Compound  Space group  System  Method  Atomic volume [Å3/atom]
Ge6H18F2N2Pd  C2/m  -  rVV10  12.1
TaMnPd6  #123  under 15 GPa pressure  DFT-LDA  13.5
RuCoNi2  #44  uniaxial strain ε = -0.75% along [001]  PET-OMat-S (machine-learned potential)  11.6
Cs2RbAgF6  #225  -  DFT-LDA  18.9
Cd2Hg2ZnSe5  #119  uniaxial strain ε = +1% along [001]  r2SCAN meta-GGA  27.9
Pb4H6Cl10Si4  #2  -  HSE06+D3  27.9
HfTe  P4/nmm  -  r2SCAN+D3(BJ)  24.6
La2AuAgSi2  P-6m2  -  r2SCAN meta-GGA  23.5